Calculated properties

SiO2(101) (α-cristobalite, 4.9 single silanols/nm²), band of the Hf-O stretch of O bonded to Hf and La (mixed with the motion of the slab's own bonds; one mode per cell) at the reacting site after the step La-O-H* + Hf(NMe2)4 → La-O-Hf(NMe2)3* + HNMe2 (earlier: LaCp3 binds at O-H and loses Cp as CpH, then H2O replaces the grafted group's Cp with OH, releasing CpH (twice)), 1.6 nm² surface cell
functional: rev-vdW-DF2
remark: not checked against measurements; other bonds also changed, which the equation doesn't show; the product may have lower forms; less sure, as it couples to atoms that were held
infrared intensity (per cell, field normal to the surface): 140 km/mol